Simulation summary

At the LAK on r2SCAN geometries level, an O atom (bonded to 2 In and 2 Zn at 1.98 to 2.13 Å) in amorphous InGaZnO_x (In/Ga/Zn molar ratio 3/1/1) (quenched structure 5, no defects) (remark: such values missed their lab check; a learned potential made the glass) shows a ¹⁷O NMR quadrupolar coupling parameter C_Q of -1.76 MHz.

According to HSE06 on r2SCAN geometries, an O atom (bonded to 2 Ga and 2 Zn; to 2 Ga and 1 Zn without the defect; 3.47 Å from the defect) at interstitial H (charge +1; as a hydroxyl; nearest metals Ga at 2.3 Å, Ga at 2.4 Å, Ga at 2.6 Å, Zn at 2.6 Å and Zn at 3.0 Å) in a-Ga-Zn-O (cation ratio Ga:Zn = 2:1) (remark: such values missed their lab check; a learned potential made the glass) has a ¹⁷O NMR quadrupolar coupling parameter C_Q of -3.28 MHz.

According to r2SCAN, an O atom (bonded to 2 In and 2 Zn; 3.01 Å from the defect) at interstitial H (charge -1; as a hydroxyl; nearest metals Zn at 2.5 Å, In at 2.6 Å, In at 2.7 Å, In at 2.7 Å and In at 2.7 Å) in amorphous InGaZnO4 (cooled at 3 K/ps) (remark: such values missed their lab check; a learned potential made the glass; metals trap two of the electrons, and in HSE06 such forms are almost never as stable as charge +1; includes a lasting rearrangement of the glass) has a ¹⁷O NMR quadrupolar coupling parameter C_Q of -1.21 MHz and a η_Q of 0.51.

According to r2SCAN, an O atom (bonded to 2 In and 1 Ga; 3.35 Å from the defect) at interstitial H (charge -1; as H on metal; nearest metals In at 1.8 Å, In at 2.0 Å, In at 3.0 Å, In at 3.4 Å and Ga at 3.5 Å) in amorphous In-Ga oxide (In:Ga = 2:1) (remark: such values missed their lab check; a learned potential made the glass; usually not the lowest form at this charge; includes a lasting rearrangement of the glass) has a ¹⁷O NMR quadrupolar coupling parameter C_Q of 5.51 MHz and a η_Q of 0.24.